Computed values

r2SCAN meta-GGA predicts that an ordered alloy with C on 1 of 8 N sites in AlN (P63mc) (wurtzite structure, neutral Al8N7C cell of symmetry Cm, in shear on (10-10) along [-12-10], other stresses relaxed) (remark: the cell distorts with no load, and only one orientation of that was followed) has a deformation energy (1.4% strain in shear) of 0.7 meV atom⁻¹, a deformation energy (3.5% strain in shear) of 4.5 meV atom⁻¹, a deformation energy (7% strain in shear) of 18.0 meV atom⁻¹, a deformation energy (10.5% strain in shear) of 40.2 meV atom⁻¹, a deformation energy (14% strain in shear) of 70.1 meV atom⁻¹ and a deformation energy (17.5% strain in shear) of 106.1 meV atom⁻¹.